- regular Hf atom (as a self-trapping site) near the interface of amorphous HfO2 on amorphous InGaZn4O7, 3.4 Å into the amorphous HfO2 from interface 2, at a site bonded to 6 O, Fermi level at the VBM of amorphous InGaZn4O7: HISS (remark: one site in one model; not checked against measurements) charge-state 0 formation energy measured from the as-built neutral site 0.00 eV